Q: What does LAK on r2SCAN geometries give for a Ga atom (bonded to 5 O; 3.52 Å from the defect) at an O vacancy holding one H (charge +1; as H on metal; the missing O was bonded to 2 Ga and 1 Zn; nearest metals Ga at 1.7 Å, Zn at 1.8 Å, Ga at 3.0 Å, Zn at 3.3 Å and Ga at 3.5 Å) in amorphous Ga-Zn-O with Ga:Zn = 2:1 (remark: such values missed their lab check; a learned potential made the glass)?
A: The quadrupole coupling C_Q of ⁷¹Ga is 15.7 MHz.